Simulation summary

At the PW91 level, dicalcium cuprate (Immm) (+3.6% shear strain between [001] and [100]) shows a density of states within about 0.2 eV of the Fermi level of 0.120 states/eV per atom. At the vdW-DF2 level, PbHgSe2 (lead mercury selenide) (P-6m2) shows a density of states within about 0.2 eV of the Fermi level of 0.175 states/eV per atom.